Calculated properties

harmonic transition-state theory on optB88-vdW//rev-vdW-DF2 gives the reaction Hf(CH3O)(MeCp)2(CH3)(NH)* + H* → Hf(CH3O)(MeCp)2(NH)* + CH4* on Hf/N-terminated HfN(100) (remark: the same calculation in rev-vdW-DF2 missed its lab check on barriers; a much lower path may exist) a log10 of the forward rate constant in s⁻¹ (200 °C, per site at unit coverages) of -12.0, a log10 of the forward rate constant in s⁻¹ (300 °C, per site at unit coverages) of -7.5, a log10 of the forward rate constant in s⁻¹ (400 °C, per site at unit coverages) of -4.4 and a log10 of the backward rate constant in s⁻¹ (300 °C, per site at unit coverages) of -13.8. PBE0-D3(BJ)/SMD//B3LYP-D4 predicts that Si-C bond cleavage of the SiF3-C6H5 cluster by the HF2⁻ anion in aqueous solution (pristine or plasma-exposed low-k film model) (3 further explicit waters, etchant at 1 mol/L, associative path) (remark: this method missed its lab check; no saddle was found, so a constrained structure stands in for it) has a Gibbs energy of the first transition state relative to the separated reactants (Si-F forms, 25 °C) of 34.2 kJ/mol. PBE0-D3(BJ)//ωB97X-D3(BJ) gives the BCl(NiPr2)⁺ + Cl + 2e⁻ channel in electron ionization of gaseous BCl2(NiPr2) (remark: not checked against measurements) a thermochemical threshold energy at 0 K of 10.92 eV. HSE06-D3(BJ)//r²SCAN+rVV10 gives the etch step (*Ge)GeCl3 → *GeCl + GeCl2(g) (GeCl2 leaving) on Ge(111):H (1 H per top Ge) (1.25 nm² cell) (remark: r2SCAN+rVV10 missed its lab check on barriers) an activation barrier of 1.23 eV, a reverse barrier (from the adsorbed products) of 0.63 eV and an overall barrier (largest rise from any state to a later one, desorption included) of 1.28 eV. r²SCAN on r²SCAN+rVV10 geometries predicts that a C atom (in C2H5Ga; bonded to 3 H and C) of reacted GaEt3 (split into C2H5Ga (on Pd) and 2 × C2H5 (on Pd)) on adsorbate-free Pd(111) (coverage 0.95 per nm²) (remark: other products may be lower) has a Bader charge of C (ground state) of 0.01 e. r²SCAN on r²SCAN+rVV10 geometries predicts that a Mo atom (in Cl3Mo; bonded to 3 Cl, and to 2 O of the surface) of the adsorbed product of the step O-H* + O-MoCl4* → (O)2MoCl3* + HCl (earlier: MoCl5 binds at O-H and loses Cl as HCl) on amorphous SiO2 with a surface OH density of 4.1 nm⁻² (coverage 0.69 per nm²) (remark: one small patch, and a learned potential made the glass; the surface is metastable, as it has a lower form; the product may have lower forms; less sure, as electrons probably drifted into a level that the hole pulls down) has a Bader charge of Mo (with the core hole, counting its charge) of 2.03 e, a local spin moment of Mo (with the core hole) of 0.71 μB and an adsorbate's gain of Bader electrons with the core hole (which overstates the charge transfer) of 0.56. BEEF-vdW on rescaled rev-vdW-DF2 geometries predicts that P diffusion into the Si-terminated ZrSi2(021) surface (axes c < a < b, 1.6 P atoms/nm², from its most stable site on the surface to that up to 2.58 Å deep) (remark: not checked against measurements; the saddle leads to a state with a displaced host atom) has an overall barrier (without zero-point energy) of 4.07 eV. HSE06 on r²SCAN geometries gives a Zn atom (bonded to 4 O at 1.91 to 2.21 Å) in amorphous In-Zn oxide (In:Zn = 1:1) (defect-free, quenched sample 5) (remark: such values missed their lab check; a learned potential made the glass) a quadrupole coupling C_Q of ⁶⁷Zn of 36.8 MHz. CCSD(T)//ωB97X-D3(BJ) predicts that the gas-phase ligand exchange ZrHCl3 + SiH4 → ZrH2Cl2 + SiH3Cl (remark: not checked against measurements) has a reaction enthalpy at 298 K of 131.0 kJ/mol. DD-RSH-CAM gives cadmium substituting for tungsten (Cd_W) in tungsten trioxide in P21/c a transition level above valence band (0/-4) of 2.28 eV and a transition level below conduction band (0/-4) of 1.58 eV. TASK gives W on Ga's site with added H near the interface of amorphous Al2O3 on β-Ga2O3(-201) (0.3 Å into the β-Ga2O3 from interface 1) (remark: one site in one model; not checked against measurements) a transition level above valence band of β-Ga2O3 (+1/0) of 3.29 eV. DFT (LDA) predicts that P21/c Hf0.25Zr0.75O2 with 12.5% of the cations replaced by Sc, charge-balanced by O vacancies at 3.12% site concentration (stress-free, one quasi-random Zr21Hf7Sc4O62 cell) (remark: not checked against measurements) has an energy relative to the polar Pca21 phase of -32.4 meV per formula unit. PBEsol ΔSCF on r²SCAN+rVV10 geometries predicts that an F atom (bonded to Si; one of 2 alike) of intact adsorbed SiF4 on TiO2(101) (anatase, clean surface) (coverage 0.86 per nm²) (remark: its lab check passed, but had no case like this; at best metastable, as a reacted form is lower) has a core-level F 1s binding energy (from the vacuum level of the adsorbate-free surface, calibrated to one measured line) of 691.48 eV. r²SCAN+rVV10 predicts that the band of the symmetric N-H stretch of hydrogen-bonded NH2 bonded to Si (4 modes per cell) at the reacting site before the step N-H* + Hf(NMe2)4 → N-Hf(NMe2)3* + HNMe2 on (10-10) surface of β-Si3N4 bearing 4.5 NH2 and 4.5 NH per square nanometer (1.3 nm² cell) has a mean length of the stretching bonds of 1.017 Å, a Cartesian force constant between the bond's two atoms (along the bond) of 39.5 eV/Å² and a hydrogen-bond length from H to N of 2.13 Å. B2GP-PLYP-D3(BJ)//ωB97X-D3(BJ) gives gaseous Hf(OMe)4(OMe2) (name: (dimethyl ether)tetramethoxohafnium) (remark: not checked against measurements) a vertical ionization energy of 9.12 eV and an adiabatic ionization energy (the cation is rearranged) of 7.97 eV. a collision-limit estimate on r²SCAN-D4//PBE0-D3(BJ) predicts that the gas-phase reaction AlH3(thf) → AlH3 + THF (thf: tetrahydrofuran) (remark: not checked against measurements) has a log10 of an upper bound on the high-pressure rate constant in s⁻¹ (200 °C) of 4.8, a log10 of an upper bound on the high-pressure rate constant in s⁻¹ (300 °C) of 6.9 and a log10 of an upper bound on the high-pressure rate constant in s⁻¹ (400 °C) of 8.4. r²SCAN+rVV10 on r²SCAN geometries predicts that Ti_i in amorphous Si2N2O (mean over cells' lowest sites) (remark: not checked against measurements; a learned potential made the glass; the guest binds to a flaw of the glass in some cells) has a transition level above valence band (+2/+1) of 0.81 eV and a transition level above valence band (+1/0) of 2.22 eV. TASK gives C replacing O near the interface of an amorphous HfO2 layer on amorphous InGaZnO4 (3.7 Å into the amorphous InGaZnO4 from interface 2) (remark: one site in one model; the glass itself may hold the carrier; includes a wider rearrangement of the stack; an unsure charge correction; the same calculation in HSE06 missed its lab check) a transition level above valence band of amorphous InGaZnO4 (+6/+4) of 1.83 eV. PBEsol on HSE06 geometries predicts that mercury substituting for silicon (Hg_Si) in 4H-silicon carbide in P63mc (4H polytype, charge +1, spin 3/2, on the hexagonal site of Si, about C3v symmetry, nucleus: Si with 4 C at 1.86 to 1.88 Å, 1.86 Å from the atom with the most spin, mean of 3 alike, the higher in isotropic coupling's size of 2 such) (remark: the isotropic part lacks core polarization) has an isotropic ²⁹Si hyperfine coupling a of 3.38 MHz and an axial ²⁹Si hyperfine coupling b (A∥ = a + 2b) of -0.39 MHz. optB88-vdW on rev-vdW-DF2 geometries predicts that an ordered monolayer of the alcohol C8H18O (R-OH → RO* + H*, R = octyl, H* on a surface anion) on bare rutile GeO2(110) (2.8 molecules per nm², 1 per cell) (remark: not checked against measurements; sensitive to the slab's thickness) has a reaction energy per molecule (from the uncoated surface and the gas, negative if favourable) of -2.42 eV. RPBE on r²SCAN+rVV10 geometries predicts that a shorted Hf0.5Zr0.5O2-based FeCAP (Pca21 phase, (111) orientation) with Rh(111) electrodes (6 cation planes thick, ordered alloy, fcc Rh strained to fit the film, abrupt single-domain model, polarization counted from cubic fluorite, with 1/2 F added for each outermost cation at its top interface, polarized toward the top interface) (remark: not checked against measurements; the film became distorted at an interface; includes any change in the interface's reconstruction) has an energy change from the stoichiometric interface (relative to F2 at 0 K, uncorrected) of -2.66 eV per F added. DFT-PBEsol gives t-phase HfO2 (space group P42/nmc) with 6.25 cation% La and 6.25 cation% V (stress-free, one quasi-random Hf28La2V2O64 cell) (remark: not checked against measurements; the tetragonal cell is distorted, and is tetragonal only on average; the cell is held, and may deform if free) a mean optical permittivity of 5.29. RPBE on r²SCAN geometries predicts that Cr migration by the vacancy mechanism in IrAl in Pm-3m (on Ir's site, paired with a vacancy of Ir) (remark: the same calculation in r2SCAN missed its lab check; an upper bound) has an activation energy of diffusion at a fixed vacancy concentration of 4.47 eV. r²SCAN+rVV10 gives (Sr, Hf)-codoped AlN in the rocksalt structure (12.5% and 12.5% of cation sites, respectively) (stress-free, one quasi-random Al36Sr6Hf6N48 cell) an effective coordination number of Al of 4.7, a mean bond length of Al of 1.999 Å, an effective coordination number of Hf of 5.6, a mean bond length of Hf of 2.186 Å, an effective coordination number of Sr of 5.7 and a mean bond length of Sr of 2.461 Å. DFT-r2SCAN predicts that a Ga atom (with a share of the trapped electrons; neighbours O at 1.86, 1.89 and 1.91 Å; nearest metal Ga at 2.38 Å; 1.63 Å from the defect) at an O vacancy holding one H (charge -1; as H on metal; the missing O was bonded to 1 In and 2 Ga; nearest metals Ga at 1.4 Å, Ga at 1.6 Å, In at 2.4 Å, Ga at 2.8 Å and Ga at 3.4 Å) in amorphous In-Ga oxide (In:Ga = 1:5) (remark: not checked against measurements; a learned potential made the glass; metals trap two of the electrons, and in HSE06 such forms are almost never as stable as charge +1; without the cell's charged background, about 0.2 eV higher per unit of positive charge; with the core hole its sign may differ) has an initial-state Ga 1s binding-energy shift (relative to its element's mean in the defect-free film) of -0.17 eV and an initial-state Ga 1s binding-energy shift (relative to the same atom without the defect) of -0.05 eV. LAK on r²SCAN geometries gives an O atom (bonded to 3 In and 1 Zn; 3.53 Å from the defect) at an O vacancy (charge +2; the missing O was bonded to 1 In, 1 Ga and 2 Zn; nearest metals Ga at 2.3 Å, Zn at 2.3 Å, Zn at 2.5 Å, In at 2.6 Å and Zn at 3.1 Å) in amorphous oxide with a metal composition of In:Ga:Zn = 3:2:1 (remark: such values missed their lab check; a learned potential made the glass) a quadrupole coupling C_Q of ¹⁷O of -3.06 MHz. B2GP-PLYP-D3(BJ)//ωB97X-D3(BJ) predicts that the gas-phase dissociative electron attachment e⁻ + Ni(OH)(iPr-amd) → Ni(iPr-amd)⁻ (rearranged) + OH (iPr-amd: N,N'-diisopropylacetamidinato) (remark: not checked against measurements; lacks the spin-orbit correction) has a thermochemical threshold energy at 0 K of 3.05 eV. LAK ΔSCF on r²SCAN geometries predicts that a Mo atom (bonded to 1 H at 1.89 Å and 8 Mo at 2.62 to 3.19 Å; bonded to the added H; in the electrode's outer plane) at H on O's site (1.0 Å outside the electrode's outer plane) in a stack of Mo(110)/a-Al2O3/Mo(110) stack with 6.2 extra O atoms per nm² (remark: atoms' shifts narrowly missed their lab check; one small model of the interface; the stack has a lower, rebuilt form) has a core-level Mo 3d5/2 binding energy (from the Fermi level, calibrated to one measured line) of 228.05 eV and a core-level Mo 3d binding-energy shift (relative to the mean line inside the electrode without the defect) of -0.07 eV. HSE06 on r²SCAN geometries predicts that an O atom (bonded to 4 Zn; 2.83 Å from the defect) at interstitial H (charge +1; as a hydroxyl; nearest metals Zn at 2.5 Å, In at 2.6 Å, Zn at 2.6 Å, Zn at 2.6 Å and In at 3.0 Å) in a-In-Zn-O (cation ratio In:Zn = 1:2) (remark: such values missed their lab check; a learned potential made the glass; includes a lasting rearrangement of the glass) has a quadrupole coupling C_Q of ¹⁷O of 1.82 MHz. PBEsol on r²SCAN+rVV10 geometries gives the Mo/o-Hf0.5Zr0.5O2/Mo stack in short circuit ((001)-oriented Pca2_1 film, (110)-oriented metal) (8 cation planes thick, ordered alloy, bcc Mo strained to fit the film, abrupt single-domain model, polarization counted from cubic fluorite, with Zr in place of all the outermost cations at its top interface) (remark: not checked against measurements) a difference between the polarities in the two interfaces' mean electron barrier (polarized up minus down) of 0.25 eV and an energy difference between the polarities (polarized up minus down) of -0.03 J/m². r²SCAN + transition-state theory with a kT/h prefactor predicts that a Si dangling bond back-bonded to two O atoms and one Si atom near the SiO2/Si0.75Ge0.25(110) interface (Si0.75Ge0.25 strained to Si) (1.4 Å into the amorphous SiO2 from interface 1, total charge 0, reaction: Si-Cl + H2O → Si-OH + HCl) (remark: one path at one site in one model; a higher saddle may be missing; not checked against measurements) has a log10 of the zero-point-corrected forward rate per second (at 125 °C) of -0.2, a log10 of the zero-point-corrected forward rate per second (at 400 °C) of 5.4, a log10 of the zero-point-corrected reverse rate per second (at 125 °C) of -1.9 and a log10 of the zero-point-corrected reverse rate per second (at 400 °C) of 4.4. DD-RSH-CAM gives silicon substituting for nitrogen (Si_N) in YAl3N4 in Cm (an ordered alloy, on the 2a site with 4 Al neighbours at a mean 2.02 Å) (remark: this charge state isn't settled) a distance from the Si atom to its nearest neighbour, N (charge +3) of 1.76 Å and a displacement of the Si atom from the lattice site (charge +3) of 2.00 Å.